{"formula": "In₂GeSiO₇", "sg": "Cm, monoclinic", "case": "+1.2% biaxial strain in the (010) plane", "xc": "PBE", "unit-cell parameter a [Å]": 6.802, "b [Å]": 8.746, "cell length c [Å]": 4.947, "density [g/cm^3]": 5.114, "average nearest-neighbor distance ⟨dNN⟩ [Å]": 1.778, "distance from oxygen to the closest atom in its first coordination shell [Å]": 1.627}
{"formula": "NiAs-type palladium monoantimonide", "case": "at 2 GPa", "xc": "PBEsol", "unit-cell parameter a [Å]": 4.063, "cell length c [Å]": 5.546, "density [g/cm^3]": 9.559, "average nearest-neighbor distance ⟨dNN⟩ [Å]": 2.725, "distance from palladium to the closest atom in its first coordination shell [Å]": 2.725, "first-shell Pd bond distance (max.) [Å]": 2.773, "measured": "PdSb (NiAs type, P63/mmc) at ambient pressure: a = 4.07, c = 5.58 Å (composition may deviate from nominal); PdSb (sudburyite, P63/mmc) at ambient pressure: density = 9.37 g/cm³ (directly measured)"}
{"formula": "WMoAl10", "sg": "P312", "xc": "PBEsol", "unit-cell parameter a [Å]": 4.874, "cell length c [Å]": 8.822, "density [g/cm^3]": 5.028, "average nearest-neighbor distance ⟨dNN⟩ [Å]": 2.734}
{"formula": "niobium tungsten molybdenum sulfide NbWMo₂S₈", "sg": "Imm2, orthorhombic", "xc": "PBE+D3(BJ)", "unit-cell parameter a [Å]": 3.189, "b [Å]": 23.89, "cell length c [Å]": 5.531, "density [g/cm^3]": 5.715, "average nearest-neighbor distance ⟨dNN⟩ [Å]": 2.409, "distance from niobium to the closest atom in its first coordination shell [Å]": 2.436}
{"formula": "AlB₂N₃", "sg": "C2/m, monoclinic", "xc": "rVV10", "unit-cell parameter a [Å]": 13.93, "b [Å]": 2.672, "cell length c [Å]": 8.549, "density [g/cm^3]": 2.332, "average nearest-neighbor distance ⟨dNN⟩ [Å]": 1.501, "lattice parameter β (conventional cell) [°]": 125.8}
{"formula": "LiCuS2", "sg": "Pnnm", "case": "-3% biaxial strain in the (010) plane", "xc": "PBEsol", "unit-cell parameter a [Å]": 5.668, "b [Å]": 6.719, "cell length c [Å]": 3.258, "density [g/cm^3]": 3.603, "average nearest-neighbor distance ⟨dNN⟩ [Å]": 2.302, "distance from sulfur to the closest atom in its first coordination shell [Å]": 2.208}
{"formula": "lithium cadmium zinc phosphide Li₂CdZnP₂", "sg": "R3m, rhombohedral", "case": "-2% biaxial strain in the (0001) plane", "xc": "PBEsol", "unit-cell parameter a [Å]": 4.061, "cell length c [Å]": 20.55, "density [g/cm^3]": 4.303, "average nearest-neighbor distance ⟨dNN⟩ [Å]": 2.480, "distance from phosphorus to the closest atom in its first coordination shell [Å]": 2.441, "first-shell P bond distance (max.) [Å]": 2.706}
{"formula": "GaAlB₂N₄", "sg": "Cm, monoclinic", "case": "Cm order with 54% unlike pairs", "xc": "PBEsol", "unit-cell parameter a [Å]": 10.51, "b [Å]": 2.827, "cell length c [Å]": 5.015, "density [g/cm^3]": 4.380, "average nearest-neighbor distance ⟨dNN⟩ [Å]": 1.666}